First-principles data

## baddeleyite-type hafnium dioxide, complex formed by a H interstitial and Ta at the Hf position, q = 0
r2SCAN results
remark: such values missed their lab check, which had only other elements
ΔEB(Hf 4f) w.r.t. perfect bulk (initial-state approx., 1 atom, 3.8 Å from defect center): -0.10 eV

## ordered Hf0.5Zr0.5O2 [Pc], complex formed by La at the Hf position and Ga at the Hf position, -2 charge state, polar o-phase, Hf and Zr ordered on alternate (001) planes
r2SCAN results
remark: such values missed their lab check, which had only other elements
ΔEB(Hf 4f) w.r.t. perfect bulk (initial-state approx., 1 atom, 4.0 Å from defect center): -0.46 eV
ΔEB(Zr 3d) w.r.t. perfect bulk (initial-state approx., 1 atom, 4.8 Å from defect center): -0.52 eV